DFT results

optB88-vdW predicts that a (101) surface slab of Mg2HfZn3 (about 12 Å thick ({310} on the underlying cubic axes)) has an electron work function of 3.3 eV. r²SCAN gives tetragonal GaAlAsSb [P-4m2] a unit-cell edge length a of 4.191 Å and a cell length c of 11.79 Å. r²SCAN predicts that the (10-11) trigonal YAlSi2 surface [P-3m1] (16.9 Å film) has a mean distance to the closest neighbouring atom of 2.560 Å, a slab thickness between the outermost nuclei of 16.26 Å and a shortest interatomic contact of 2.357 Å. WC gives the point defect K_{Na} in rhombohedral NaAgF6 [R-3] (1 in 4) (remark: doubtful: it includes the strain energy of another functional's geometry) a substitutional energy of -0.4 eV. GGA-PBEsol predicts that the point defect V_{Au}^{0} in tetragonal Fe2RhAu [P4/mmm] (32-atom cell, from the pure elements) has a formation energy of 2.4 eV. r2SCAN+rVV10 gives the point defect V_{Ge}^{0} in rhombohedral PbGe2Br6 [R-3m] (36-atom cell) a largest local spin magnetic moment μ_spin of 0.174 μB. rMS-RPBEl predicts that the (0001) surface of MoRu2 [P63/mmc] (13.0 Å film) has an electronic DOS in a window of about ±0.2 eV centered on the Fermi energy of 0.982 states/eV per atom. DD-r2SCANH gives monoclinic K2TlInO4 [P2/m] a calculated largest gap near E_F of 3.502 eV and a calculated E_LUMO − E_HOMO of 3.502 eV. r²SCAN predicts that the (110) tetragonal WCo5Al4 surface [P4/mmm] (5.9 Å film) has an electronic DOS in a window of about ±0.2 eV centered on the Fermi energy of 0.776 states/eV per atom. GGA-PBEsol predicts that the (100) triclinic Au4InSi surface [P-1] (13.4 Å film) (remark: doubtful: the cells may differ in a second way, such as a distortion that only some of them made, so their differences needn't come from the stated change) has an electron work function of 4.6 eV. HSE06 predicts that the point defect Sr_{Ba} in rhombohedral BaCu [R-3m] (1 in 14) has an electronic DOS in a window of about ±0.4 eV centered on the Fermi energy of 0.627 states/eV per atom. HSE06 predicts that the point defect Sn_{Ga} in trigonal GaAl2P3 [P31m] (1 in 6) (remark: doubtful: it includes the strain energy of another functional's geometry) has a substitutional energy of 2.1 eV.